First-principles data

| Formula | Space group | Theory | r²SCAN energy gap without spin-orbit interaction [eV] |
|---|---|---|---|
| CsZnGaF6 | Imma | DFT (r2SCAN) | 4.81 |
| CaHf(AsO4)2 | C2/m, #12 | DFT (r2SCAN) | 4.17 |